Calculated properties

## ordered Cd₀.₅Zn₀.₅GeP₂ (space group I-4, no. 82)
r2SCAN results
per-atom electron population of the occupied Ge(4p) states: 2.4
per-atom electron population of the occupied P(3p) states: 4.0
normalized first moment of the occupied P 3p projected density of states about the VBM: -2.97 eV

## C₈H₈Cl₂O₆ (space group P2₁/c, no. 14)
r2SCAN+rVV10 results
per-atom electron population of the occupied C(2p) states: 2.5
normalized first moment of the occupied C 2p projected density of states about the VBM: -5.18 eV
per-atom electron population of the occupied H(1s) states: 0.5
normalized first moment of the occupied H 1s projected density of states about the VBM: -6.80 eV
per-atom electron population of the occupied O(2p) states: 4.8
normalized first moment of the occupied O 2p projected density of states about the VBM: -3.82 eV

## CLaN₂O₂U (space group Cm, no. 8)
r2SCAN results
per-atom electron population of the occupied N(2p) states: 3.8
normalized first moment of the occupied N 2p projected density of states about the VBM: -6.11 eV

## CaIrO₆Tl₂ (space group P2₁/c, no. 14)
r2SCAN results
per-atom electron population of the occupied Tl(6s) states: 1.1
DOS-weighted average of E − EF over occupied Tl 6s states: -5.42 eV
per-atom electron population of the occupied Tl(6p) states: 0.7
DOS-weighted average of E − EF over occupied Tl 6p states: -4.22 eV
per-atom electron population of the occupied Ir(5d) states: 6.4
DOS-weighted average of E − EF over occupied Ir 5d states: -4.17 eV

## Ba₂Pd₄PtSn₃ (space group P-4m2, no. 115)
r2SCAN results
per-atom electron population of the occupied Sn(5s) states: 1.5
DOS-weighted average of E − EF over occupied Sn 5s states: -7.42 eV
per-atom electron population of the occupied Sn(5p) states: 2.9
DOS-weighted average of E − EF over occupied Sn 5p states: -2.68 eV

## CoFeMnS₄ (space group P4₁22, no. 91)
r2SCAN results
per-atom electron population of the occupied S(3p) states: 4.8
DOS-weighted average of E − EF over occupied S 3p states: -3.87 eV

## Mg₂Pd₈Te (space group Immm, no. 71)
r2SCAN results
per-atom electron population of the occupied Pd(4d) states: 9.5
DOS-weighted average of E − EF over occupied Pd 4d states: -2.69 eV
per-atom electron population of the occupied Te(5s) states: 1.6
DOS-weighted average of E − EF over occupied Te 5s states: -12.97 eV
per-atom electron population of the occupied Te(5p) states: 3.9
DOS-weighted average of E − EF over occupied Te 5p states: -5.33 eV

## AuNbPtTa (space group P4mm, no. 99)
r2SCAN results
per-atom electron population of the occupied Au(5d) states: 9.5
DOS-weighted average of E − EF over occupied Au 5d states: -5.55 eV

## Sc5Sn2Si2 (space group Cmce)
r2SCAN results
per-atom electron population of the occupied Si(3p) states: 3.3
DOS-weighted average of E − EF over occupied Si 3p states: -2.57 eV

## Sn₄VZn (space group P4/mcc, no. 124)
r2SCAN results
per-atom electron population of the occupied V(3d) states: 4.1
DOS-weighted average of E − EF over occupied V 3d states: -1.52 eV
per-atom electron population of the occupied Zn(3d) states: 10
DOS-weighted average of E − EF over occupied Zn 3d states: -7.76 eV
per-atom electron population of the occupied Sn(5s) states: 1.6
DOS-weighted average of E − EF over occupied Sn 5s states: -6.96 eV

## Ag₇Se₆Sn (space group R3, no. 146)
r2SCAN results
per-atom electron population of the occupied Ag(4d) states: 9.8
DOS-weighted average of E − EF over occupied Ag 4d states: -3.78 eV
per-atom electron population of the occupied Sn(5s) states: 1.4
DOS-weighted average of E − EF over occupied Sn 5s states: -7.42 eV
per-atom electron population of the occupied Sn(5p) states: 2.0
per-atom electron population of the occupied Se(4p) states: 4.7

## LaWN₃ (lanthanum tungsten nitride) (space group R3m, no. 160)
r2SCAN results
per-atom electron population of the occupied N(2p) states: 4.0
normalized first moment of the occupied N 2p projected density of states about the VBM: -3.17 eV

## ordered Cs₀.₅Rb₁.₅TlBr₃ (space group C2/m, no. 12)
r2SCAN+rVV10 results
per-atom electron population of the occupied Cs(5p) states: 6.0
normalized first moment of the occupied Cs 5p projected density of states about the VBM: -6.72 eV
per-atom electron population of the occupied Rb(4p) states: 6.0
normalized first moment of the occupied Rb 4p projected density of states about the VBM: -9.33 eV
per-atom electron population of the occupied Tl(6s) states: 2.0
normalized first moment of the occupied Tl 6s projected density of states about the VBM: -3.22 eV

## BFeSr (space group P4/nmm, no. 129)
r2SCAN+rVV10 results
per-atom electron population of the occupied Fe(3d) states: 6.9
DOS-weighted average of E − EF over occupied Fe 3d states: -2.42 eV
per-atom electron population of the occupied B(2p) states: 2.8
DOS-weighted average of E − EF over occupied B 2p states: -3.19 eV

## Ba₃CdO₉Te₂ (space group P-3m1, no. 164)
r2SCAN results
per-atom electron population of the occupied Te(5p) states: 1.5
DOS-weighted average of E − EF over occupied Te 5p states: -7.26 eV
per-atom electron population of the occupied O(2p) states: 5.1
DOS-weighted average of E − EF over occupied O 2p states: -4.54 eV

## Ti3RhGe2 (space group Immm)
r2SCAN results
per-atom electron population of the occupied Ti(3d) states: 2.9
DOS-weighted average of E − EF over occupied Ti 3d states: -1.97 eV
per-atom electron population of the occupied Rh(4d) states: 8.3
DOS-weighted average of E − EF over occupied Rh 4d states: -3.55 eV
per-atom electron population of the occupied Ge(4s) states: 1.4
DOS-weighted average of E − EF over occupied Ge 4s states: -9.50 eV

## C₁₅H₁₈N₂O (space group P1, no. 1)
r2SCAN+rVV10 results
per-atom electron population of the occupied N(2p) states: 3.4
normalized first moment of the occupied N 2p projected density of states about the VBM: -4.99 eV

## LiCu2BP2O8(OH)2 (space group C2/c)
r2SCAN+U results
per-atom electron population of the occupied Cu(3d) states: 9.2
normalized first moment of the occupied Cu 3d projected density of states about the VBM: -3.06 eV
per-atom electron population of the occupied H(1s) states: 0.3
normalized first moment of the occupied H 1s projected density of states about the VBM: -6.82 eV
per-atom electron population of the occupied B(2p) states: 1.1
normalized first moment of the occupied B 2p projected density of states about the VBM: -6.58 eV

## MoNb₄Ta₅ (space group P4/mmm, no. 123)
r2SCAN results
per-atom electron population of the occupied Ta(5d) states: 3.9
DOS-weighted average of E − EF over occupied Ta 5d states: -1.72 eV
per-atom electron population of the occupied Nb(4d) states: 4.3
DOS-weighted average of E − EF over occupied Nb 4d states: -1.71 eV
per-atom electron population of the occupied Mo(4d) states: 5.3
DOS-weighted average of E − EF over occupied Mo 4d states: -1.92 eV

## Mg₄MnTe₅ (space group I-4, no. 82)
r2SCAN+rVV10 results
per-atom electron population of the occupied Mn(3d) states: 5.3
normalized first moment of the occupied Mn 3d projected density of states about the VBM: -2.62 eV
per-atom electron population of the occupied Te(5s) states: 1.9
normalized first moment of the occupied Te 5s projected density of states about the VBM: -10.11 eV
per-atom electron population of the occupied Te(5p) states: 5.3
normalized first moment of the occupied Te 5p projected density of states about the VBM: -1.64 eV

## Ag₃Bi₂CsK₂ (space group R-3m, no. 166)
r2SCAN+rVV10 results
per-atom electron population of the occupied Bi(6s) states: 1.8
normalized first moment of the occupied Bi 6s projected density of states about the VBM: -10.08 eV
per-atom electron population of the occupied Bi(6p) states: 4.3
normalized first moment of the occupied Bi 6p projected density of states about the VBM: -1.10 eV

## Hf2ON2 (space group P1)
r2SCAN results
per-atom electron population of the occupied Hf(5d) states: 1.9
normalized first moment of the occupied Hf 5d projected density of states about the VBM: -3.53 eV
per-atom electron population of the occupied O(2p) states: 4.9
normalized first moment of the occupied O 2p projected density of states about the VBM: -4.51 eV
per-atom electron population of the occupied N(2p) states: 4.2
normalized first moment of the occupied N 2p projected density of states about the VBM: -2.31 eV

## AsO₄Ru (space group I4₁md, no. 109)
r2SCAN results
per-atom electron population of the occupied Ru(4d) states: 6.1
DOS-weighted average of E − EF over occupied Ru 4d states: -2.94 eV
per-atom electron population of the occupied As(4s) states: 0.9
DOS-weighted average of E − EF over occupied As 4s states: -10.95 eV
per-atom electron population of the occupied As(4p) states: 1.2
DOS-weighted average of E − EF over occupied As 4p states: -8.03 eV

## Ag₂Si₄Sr₃ (space group C2/m, no. 12)
r2SCAN results
per-atom electron population of the occupied Ag(4d) states: 9.8
DOS-weighted average of E − EF over occupied Ag 4d states: -5.39 eV
per-atom electron population of the occupied Si(3p) states: 3.5
DOS-weighted average of E − EF over occupied Si 3p states: -2.53 eV

## Bi₂ClErO₄ (space group P4/mmm, no. 123)
r2SCAN results
per-atom electron population of the occupied Er(5d) states: 1.1
normalized first moment of the occupied Er 5d projected density of states about the VBM: -2.99 eV
per-atom electron population of the occupied Bi(6s) states: 1.7
normalized first moment of the occupied Bi 6s projected density of states about the VBM: -8.15 eV
per-atom electron population of the occupied Bi(6p) states: 1.4
normalized first moment of the occupied Bi 6p projected density of states about the VBM: -3.42 eV

## Br₈CsHg₂Mn (space group P-1, no. 2)
r2SCAN+U+rVV10 results
per-atom electron population of the occupied Cs(5p) states: 6.0
normalized first moment of the occupied Cs 5p projected density of states about the VBM: -6.91 eV
per-atom electron population of the occupied Hg(5d) states: 10
normalized first moment of the occupied Hg 5d projected density of states about the VBM: -5.96 eV
per-atom electron population of the occupied Mn(3d) states: 5.2
normalized first moment of the occupied Mn 3d projected density of states about the VBM: -3.74 eV

## As₄HfNiPd₃Ti₂ (space group Pm, no. 6)
r2SCAN results
per-atom electron population of the occupied Pd(4d) states: 9.1
DOS-weighted average of E − EF over occupied Pd 4d states: -3.96 eV
per-atom electron population of the occupied As(4s) states: 1.6
DOS-weighted average of E − EF over occupied As 4s states: -12.16 eV
per-atom electron population of the occupied As(4p) states: 3.8
DOS-weighted average of E − EF over occupied As 4p states: -4.30 eV

## Mn4GaAl5 (space group C2/m)
r2SCAN results
per-atom electron population of the occupied Mn(3d) states: 5.8
DOS-weighted average of E − EF over occupied Mn 3d states: -2.51 eV
per-atom electron population of the occupied Ga(4s) states: 1.2
DOS-weighted average of E − EF over occupied Ga 4s states: -7.13 eV
per-atom electron population of the occupied Ga(4p) states: 2.4
DOS-weighted average of E − EF over occupied Ga 4p states: -3.73 eV

## Fe₉Ta₂Y (space group R-3m, no. 166)
r2SCAN results
per-atom electron population of the occupied Y(4d) states: 2.4
DOS-weighted average of E − EF over occupied Y 4d states: -2.47 eV
per-atom electron population of the occupied Ta(5d) states: 4.0
DOS-weighted average of E − EF over occupied Ta 5d states: -2.68 eV
per-atom electron population of the occupied Fe(3d) states: 6.8
DOS-weighted average of E − EF over occupied Fe 3d states: -2.53 eV

## SnTi₂ (space group P6₃/mmc, no. 194)
r2SCAN results
per-atom electron population of the occupied Ti(3d) states: 3.0
DOS-weighted average of E − EF over occupied Ti 3d states: -1.41 eV
per-atom electron population of the occupied Sn(5s) states: 1.4
DOS-weighted average of E − EF over occupied Sn 5s states: -8.36 eV
per-atom electron population of the occupied Sn(5p) states: 3.2
DOS-weighted average of E − EF over occupied Sn 5p states: -3.20 eV

## CsH₂KPd (space group I4mm, no. 107)
r2SCAN results
per-atom electron population of the occupied H(1s) states: 1.4
normalized first moment of the occupied H 1s projected density of states about the VBM: -3.01 eV

## RaBi2F8 (space group C2/m)
r2SCAN results
per-atom electron population of the occupied Bi(6s) states: 1.9
normalized first moment of the occupied Bi 6s projected density of states about the VBM: -7.25 eV
per-atom electron population of the occupied Bi(6p) states: 0.9
normalized first moment of the occupied Bi 6p projected density of states about the VBM: -4.21 eV
per-atom electron population of the occupied F(2p) states: 5.7
normalized first moment of the occupied F 2p projected density of states about the VBM: -2.79 eV